Crystal	Symmetry	System	Theory	Electronic density of states near the Fermi level (within about 0.2 eV) [states/eV per atom]
Cu3Mg2CdSb4	P-42m	at 4 GPa	DFT (PBEsol)	0.357